Simulation summary

We ran vdW-DF3-opt2 on 9R-BaRuO3 (R-3m) and found that its local spin moment on Ru is 0.22 μ_B.
When modified-fluorite RuO2 is calculated with BEEF-vdW, the local spin moment on Ru is 0.00 μ_B.